crystal & system & theory & remark & difference of the Hf 4f binding energy from that of gaseous HfF4 (the solid's counted from the Fermi level, and the gas's from the vacuum level) [eV] \\
\hline
amorphous HfO2 sandwiched between TiN(001) electrodes with 5.2 additional O atoms/nm² & Hf atom (bonded to 7 O at 2.02 to 2.32 Å; 3.1 Å from the defect's centre; 3.1 Å into the amorphous HfO2 from the electrode's outer plane) at Al on N's site (0.7 Å outside the electrode's outer plane) in a stack & PBEsol ΔSCF on r2SCAN geometries & atoms' shifts narrowly missed their lab check; one small model of the interface; the stack has a lower, rebuilt form; includes a wider rearrangement of the stack; atoms move off their sites; the oxide's binding energies are probably too high & -8.64 \\